First-principles data

WMo$_{9}$Ge$_{6}$ (#5), neutral N interstitial, supercell of 32 atoms | r²SCAN | maximum host-atom displacement 0.285 Å
Al$_{6}$BAs$_{7}$ (#160), neutral missing B atom, supercell of 56 atoms | r²SCAN | maximum host-atom displacement 0.423 Å
Au$_{8}$Cu$_{3}$ (#12), neutral H interstitial, supercell of 33 atoms | r²SCAN | maximum host-atom displacement 0.166 Å
Pt3Ag (P-6m2), neutral N interstitial, 36-atom cell | r²SCAN | maximum host-atom displacement 0.107 Å
Cs$_{2}$PdSeTe (#44), neutral Cu interstitial, supercell of 35 atoms | r²SCAN | maximum host-atom displacement 1.012 Å
YTe$_{2}$ (#129), neutral N interstitial, supercell of 24 atoms | r²SCAN | maximum host-atom displacement 0.755 Å
Sr$_{6}$ZnIn (#12), neutral H interstitial, supercell of 32 atoms | r²SCAN | maximum host-atom displacement 0.193 Å
thallium cobalt trichloride (#194), neutral O interstitial, supercell of 30 atoms | r²SCAN | maximum host-atom displacement 0.688 Å